Simulation summary

crystal, system, theory, remark, "energy of the N-enriched interface relative to the stoichiometric one (N2 reservoir at 0 K, no corrections) [eV per N added]"
a shorted capacitor of wurtzite AlN (0001) between Pt(111) electrodes, "8 cation planes thick, fcc Pt strained to fit the film, abrupt single-domain model, with 2/3 N added for each outermost cation at its top interface, polarized away from the top interface", PBEsol with a finer k-mesh on r2SCAN+rVV10 geometries, not checked against measurements; an electrode reconstructed; an electrode reconstructed in the reference capacitor; includes any change in the interface's reconstruction, 1.68
"capacitor at V = 0 (film: wurtzite AlN (0001), both electrodes: TiN (111) with Ti termination)", "8 cation planes thick, rock-salt TiN strained to fit the film, abrupt single-domain model, with 1/3 N added for each outermost cation at its top interface, polarized toward the top interface", RPBE on r2SCAN+rVV10 geometries, not checked against measurements; includes any change in the interface's reconstruction, -1.47